Calculated properties

Q: What does r2SCAN give for an interstitial C atom (C_i) in magnesium silicide MgSi23 (space group Pm-3n) (remark: with the framework broken)?
A: The binding energy E_b of one inserted C atom is -2.44 eV.

Task: estimate the r2SCAN result for interstitial C in Nb4N5 (space group I4/m).
Answer: binding energy E_b of one inserted C atom -3.23 eV, excess volume of the cell with one added C atom over the pristine cell 5.5 Å3 and change in total magnetic moment of the cell on adding one C atom 0.00 μ_B

Task: estimate the r2SCAN result for an interstitial C atom (C_i) in yttrium tetraboride (space group P4/mbm).
Answer: binding energy E_b of one inserted C atom -3.12 eV, excess volume of the cell with one added C atom over the pristine cell 6.4 Å3 and change in total magnetic moment of the cell on adding one C atom 0.00 μ_B

Task: estimate the PBEsol result for an interstitial C atom (C_i) in barium niobium oxide Ba2Nb5O9 (space group P4/mmm).
Answer: binding energy E_b of one inserted C atom -0.01 eV, excess volume of the cell with one added C atom over the pristine cell 7.1 Å3 and change in total magnetic moment of the cell on adding one C atom 0.00 μ_B